{"compound": "manganese rhodium oxide Mn2RhO6", "space_group": "C2/m", "system": "element: H", "method": "r2SCAN+U", "theoretical electronic band gap with the voids filled by H atoms [eV]": 0.00}
{"compound": "intermetallic CaCuAl2", "space_group": "Cmcm", "system": "element: H", "method": "r2SCAN", "theoretical electronic band gap with the voids filled by H atoms [eV]": 0.00}